Mo₂N (I4₁/amd), vacancy-assisted ruthenium migration, on Mo's site, paired with a vacancy of Mo, rich limits set by the pure elements or spontaneous vacancies, ignoring other compounds by PBEsol on r²SCAN geometries (remark: the same calculation in r2SCAN missed its lab check; the host's order may not be its lowest; the perfect host can distort, which makes this less sure; may not be converged with the cell's size; a lower path may be missing; diffusion in real samples may be far faster) => Ea for diffusion, equilibrium cv, Mo-rich 2.66 eV, Ea for diffusion, equilibrium cv, N-rich 2.36 eV
ScAl₃ (Pm-3m), vacancy-assisted rhodium migration, on Al's site, paired with a vacancy of Al, rich limits set by the pure elements or spontaneous vacancies, ignoring other compounds by RPBE on r²SCAN geometries (remark: the same calculation in r2SCAN missed its lab check; diffusion in real samples may be far faster) => Ea for diffusion, equilibrium cv, Al-rich 2.91 eV, Ea for diffusion, equilibrium cv, Sc-rich 2.33 eV
Ta2C (P-3m1), Cu migration by the vacancy mechanism, on Ta's site, paired with a vacancy of Ta, rich limits set by the pure elements or spontaneous vacancies, ignoring other compounds by PBEsol on r²SCAN geometries (remark: the same calculation in r2SCAN missed its lab check; diffusion in real samples may be far faster) => Ea for diffusion, equilibrium cv, Ta-rich 7.86 eV, Ea for diffusion, equilibrium cv, C-rich 6.86 eV
Mo (Im-3m), vacancy-assisted silicon migration, on Mo's site, paired with a vacancy of Mo by RPBE on r²SCAN geometries (remark: the same calculation in r2SCAN missed its lab check on differences between solutes) => intrinsic diffusion activation energy (equilibrium vacancies) 3.86 eV, diffusion activation energy at constant vacancy concentration 1.07 eV